In2Al2N3As (Cm), (010) surface, 5.3 Å film by LDA → ionization energy 5.27 eV